Computed values

compound  system  functional  remark  electronic reaction energy [eV]  reaction free energy with each gas at 1 bar (200 °C) [eV]  reaction free energy with each gas at 1 bar (300 °C) [eV]  reaction free energy with each gas at 1 bar (400 °C) [eV]
reaction Mo(PhMe)2(g) + 7 chd(g) → Mo(s) + 28/3 C6H6(g) + 8 H2(g)  chd: 1,3-cyclohexadiene  r2SCAN+rVV10//rev-vdW-DF2  this method missed its lab check, putting depositions too far uphill  -1.02  -7.91  -9.01  -10.14